DFT results

monoclinic Ag2HgSnS2Se2 (Cm)
functional: TM
spectral reflectance at 589 nm: 27.51 %
index of refraction at 589 nm: 2.901
index of refraction at 193 nm: 2.023
extinction coefficient k at 193 nm: 1.822

Hf6Bi2P (P-62m)
functional: DFT (r2SCAN)
spectral reflectance at 589 nm: 58.09 %
extinction coefficient k at 589 nm: 3.617
index of refraction at 193 nm: 1.916
extinction coefficient k at 193 nm: 2.108

cubic germanium diarsenide (GeAs2) (Pa-3)
functional: TASK
spectral reflectance at 589 nm: 51.97 %
index of refraction at 589 nm: 3.709
extinction coefficient k at 589 nm: 2.952
index of refraction at 193 nm: 1.399
extinction coefficient k at 193 nm: 2.877

tetragonal MgSnS2 (P4/nmm)
functional: N12-SX
spectral reflectance at 589 nm: 35.38 %
index of refraction at 589 nm: 3.914
index of refraction at 193 nm: 2.322
extinction coefficient k at 193 nm: 1.714